r2SCAN gives the Au2Ca4Ge(10-11) surface (space group R-3m) (t_film = 8.6 Å) a γ_surf of 0.72 J m-2.

HSE12s gives the (10-10) surface of ZrCu2Sn (space group P63/mmc) (3.7 Å film) (remark: doubtful: it includes the strain energy of another functional's geometry) a γ_surf of 1.60 J m-2.

MACE-MPA-0 (machine-learned potential) gives the Co5Pd3(11-20) surface (space group R3m) (t_film = 3.9 Å) a γ_surf of 1.91 J m-2.

r2SCAN predicts that the (10-11) surface of V4C3 (space group R-3m) (5.0 Å film) has a γ_surf of 3.56 J m-2.

LDA gives the NTiZr(100) surface (space group Pmn21) (t_film = 7.9 Å) (remark: doubtful: it includes the strain energy of another functional's geometry) a γ_surf of 2.78 J m-2.

PBEsol predicts that the FeNi2Pt2(11-20) surface (space group R3m) (t_film = 9.3 Å) has a γ_surf of 2.35 J m-2.

WC predicts that the (110) surface of TiNb2Ru3 (space group P4/mmm) (10.7 Å film) (remark: doubtful: it includes the strain energy of another functional's geometry) has a γ_surf of 2.53 J m-2.

r2SCAN+SOC gives the CHf2Mg(11-20) surface (space group R-3m) (t_film = 4.9 Å) (remark: doubtful: it includes the strain energy of another functional's geometry) a γ_surf of 2.22 J m-2.

PBEsol predicts that the AuIn2La3Mg3(10-10) surface (space group P-62m) (t_film = 19.9 Å) has a γ_surf of 1.09 J m-2.

LDA predicts that the GeLaNNi(100) surface (space group P4/nmm) (t_film = 3.8 Å) (remark: doubtful: it includes the strain energy of another functional's geometry) has a γ_surf of 1.28 J m-2.

SevenNet-l3i5 (machine-learned potential) predicts that the L21-AlNi2Ti(110) surface (t_film = 8.2 Å) has a γ_surf of 1.57 J m-2.

r2SCAN predicts that the Pb4SnTe5(100) surface (space group Immm) (t_film = 4.5 Å) has a γ_surf of 0.19 J m-2.

r2SCAN gives the (311) surface of Ra2Si (space group Fm-3m) (9.7 Å film) a γ_surf of 0.40 J m-2.

HSEsol+SOC predicts that the (100) surface of BaAl2S4 (space group I422) (7.7 Å film) (remark: doubtful: it includes the strain energy of another functional's geometry) has a γ_surf of 0.25 J m-2.

LDA gives the Au6Bi2Ge(10-10) surface (space group P-3m1) (t_film = 10.1 Å) (remark: doubtful: it includes the strain energy of another functional's geometry) a γ_surf of 0.77 J m-2.

PET-MAD-S 1.6 (machine-learned potential) predicts that the (101) surface of La2Rh2Pd (space group P4/mbm) (12.0 Å film) (remark: doubtful: the cells may differ in a second way, such as a distortion that only some of them made, so their differences needn't come from the stated change) has a γ_surf of 1.02 J m-2.

HSE06 gives the (010) surface of HfTi2SiO8 (space group Cmm2) (9.7 Å film) a γ_surf of 1.00 J m-2.

PBEsol gives the (11-20) surface of Sr3Ca5 (space group R-3m) (4.0 Å film) a γ_surf of 0.53 J m-2.

PBEsol+SOC predicts that the (100) face of MnAl (manganese aluminum) (space group Pmma) (t_film = 8.5 Å) has a γ_surf of 1.93 J m-2.

MS0 predicts that the Ga2Mg4Sr(100) surface (space group Cmmm) (t_film = 11.3 Å) (remark: doubtful: it includes the strain energy of another functional's geometry) has a γ_surf of 0.90 J m-2.

MACE-MPA-0 (machine-learned potential) gives the HfPd4Zn5(110) surface (space group P4/mmm) (t_film = 8.7 Å) a γ_surf of 1.25 J m-2.

PET-MAD-S 1.6 (machine-learned potential) gives the (100) surface of Pd2CuAl (space group I4/mmm) (10.0 Å film) a γ_surf of 1.68 J m-2.

PBEsol gives the CdHg2SeTe2(100) surface (space group Imm2) (t_film = 9.0 Å) a γ_surf of 0.21 J m-2.

MACE-MPA-0 (machine-learned potential) predicts that the Al5NbRu6(001) surface (space group Immm) (t_film = 19.1 Å) has a γ_surf of 2.19 J m-2.